| Compound | Case | Theory | Remark | Result |
|---|---|---|---|---|
| tetragonal (P42/nmc) Hf0.5Zr0.5O2 with Er on 6.25% of the cation sites and compensating vacancies on 1.56% of the O sites | clamped to the polar phase's (111) plane at -2% biaxial strain, in its own lowest orientation, one quasi-random Hf15Zr15Er2O63 cell | r²SCAN | the same calculation in r2SCAN+rVV10 missed its lab check; the tetragonal cell is distorted, and is tetragonal only on average | average clamped static dielectric constant 34.8; static permittivity normal to the film at fixed strain, with its fourfold axis at about 55° to the film's normal 36.6; smallest principal component of the clamped static dielectric tensor 19.5; intermediate principal static dielectric constant at constant strain 41.0; largest principal static dielectric constant at fixed strain 43.7 |
| r-TiO₂ (rutile phase) | (100) film strained 25% of the way to the lattice of MoO2, space group Pnnm, the ideal rutile cell's axes, single domain at 0 K and fixed strain | r²SCAN+rVV10 with PBEsol's Born charges and ε∞ | this method missed its lab check; undoped rutile TiO2 comes out much too soft | average static dielectric constant 251; static out-of-plane permittivity 204; total (electronic + ionic) dielectric constant along a 204; b-axis static k value 261; static relative permittivity along the c axis 289 |
| m-Hf₀.₅Zr₀.₅O₂ (P21/c) | in-plane cell vectors of the polar phase's (111) plane scaled by -2% biaxial strain, own orientation of lowest energy, one special quasi-random Hf₁₆Zr₁₆O₆₄ cell | r²SCAN+rVV10 | not checked against measurements; the monoclinic phase is strongly distorted | average clamped static dielectric constant 21.2; static permittivity normal to the film at fixed strain, with its long axis at about 55° to the film's normal, its twofold axis at about 55° to the film's normal and the normal within its acute angle 20.2; one third of the trace of the optical dielectric tensor 4.72; smallest principal component of the clamped static dielectric tensor 15.6; intermediate principal static dielectric constant at constant strain 20.8; largest principal static dielectric constant at fixed strain 27.1 |
| MgO:Ba (rock salt, 2 Ba_Mg in 16 f.u.) | one quasi-random cell, stress-free, space group Fmm2, pseudocubic axes a ≤ b ≤ c, single domain at 0 K and fixed strain | PBEsol | the same calculation in r2SCAN+rVV10 missed its lab check; the rock-salt cell is partly reconstructed; r2SCAN+rVV10 misses the rise in permittivity seen in real (Be,Mg)O films | average static dielectric constant 12.4; total (electronic + ionic) dielectric constant along a 10.6; b-axis static k value 13.3; static relative permittivity along the c axis 13.3 |
| Te-doped monoclinic Hf₀.₅Zr₀.₅O₂ (P21/c) with 12.5% of cation sites substituted | 0 GPa, Hf₁₄Zr₁₄Te₄O₆₄ quasirandom supercell, single configuration | LDA | - | average clamped static dielectric constant 22.2; smallest principal component of the clamped static dielectric tensor 19.1; intermediate principal static dielectric constant at constant strain 22.8; largest principal static dielectric constant at fixed strain 24.8 |
| tetragonal (P42/nmc) HfO2 with Ba on 3.12% of the cation sites and compensating vacancies on 1.56% of the O sites | clamped to the polar phase's (001) plane at 0% biaxial strain, in its own lowest orientation, one quasi-random Hf31BaO63 cell | LDA | the same calculation in r2SCAN+rVV10 missed its lab check; the tetragonal cell is distorted, and is tetragonal only on average | average clamped static dielectric constant 30.8; clamped static out-of-plane κ for a fourfold axis lying in the film plane 32.5; smallest principal component of the clamped static dielectric tensor 24.3; intermediate principal static dielectric constant at constant strain 32.2; largest principal static dielectric constant at fixed strain 35.9 |
| anatase TiO2 | (101) film at -2% biaxial strain, space group C2/m, the ideal anatase cell's axes, single domain at 0 K and fixed strain | LDA | the same calculation in r2SCAN+rVV10 missed its lab check | average static dielectric constant 41.3; static out-of-plane permittivity 58.6; total (electronic + ionic) dielectric constant along a 58.8; b-axis static k value 39.5; static relative permittivity along the c axis 25.6 |
| monoclinic (P21/c) Hf0.5Zr0.5O2 with La on 12.5% of the cation sites and Ta on 12.5% of the cation sites | stress-free, one quasi-random Hf12Zr12La4Ta4O64 cell | LDA | - | average clamped static dielectric constant 20.9; smallest principal component of the clamped static dielectric tensor 16.7; intermediate principal static dielectric constant at constant strain 21.9; largest principal static dielectric constant at fixed strain 24.2 |
| O-deficient, Sm-doped monoclinic Hf₀.₅Zr₀.₅O₂ (P21/c), 18.8% of cation sites holding Sm and 4.69% of O sites empty for charge neutrality | 0 GPa, Hf₁₃Zr₁₃Sm₆O₆₁ quasirandom supercell, single configuration | r²SCAN | - | average clamped static dielectric constant 18.8; smallest principal component of the clamped static dielectric tensor 16.5; intermediate principal static dielectric constant at constant strain 19.5; largest principal static dielectric constant at fixed strain 20.4 |
| aluminum and tantalum co-doped tetragonal-phase Hf₀.₅Zr₀.₅O₂ (P42/nmc), at 3.12% and 3.12% of cation sites, respectively | 0 GPa, Hf₁₅Zr₁₅AlTaO₆₄ quasirandom supercell, single configuration | r²SCAN+rVV10 | this method missed its lab check; the cell is held, and may deform if free; functionals disagree widely | average clamped static dielectric constant 57.0; smallest principal component of the clamped static dielectric tensor 18.0; intermediate principal static dielectric constant at constant strain 59.6; largest principal static dielectric constant at fixed strain 93.3 |
| P42/nmc Hf₀.₅Zr₀.₅O₂ containing 6.25 cation% La, 3.12 cation% Si and compensating vacancies on 1.56% of O sites | 0 GPa, Zr₁₅Hf₁₄La₂SiO₆₃ quasirandom supercell, single configuration | r²SCAN+rVV10 | this method missed its lab check; the tetragonal cell is distorted, and is tetragonal only on average | average clamped static dielectric constant 40.1; smallest principal component of the clamped static dielectric tensor 23.0; intermediate principal static dielectric constant at constant strain 41.1; largest principal static dielectric constant at fixed strain 56.2 |
| tetragonal (P42/nmc) Hf0.5Zr0.5O2 with Y on 6.25% of the cation sites and compensating vacancies on 1.56% of the O sites | clamped to the polar phase's (001) plane at 0% biaxial strain, in its own lowest orientation, one quasi-random Hf15Zr15Y2O63 cell | PBEsol | the same calculation in r2SCAN+rVV10 missed its lab check; the tetragonal cell is distorted, and is tetragonal only on average; linear only in small fields | average clamped static dielectric constant 39.7; clamped static out-of-plane κ for a fourfold axis lying in the film plane 42.3; smallest principal component of the clamped static dielectric tensor 22.4; intermediate principal static dielectric constant at constant strain 38.4; largest principal static dielectric constant at fixed strain 58.1 |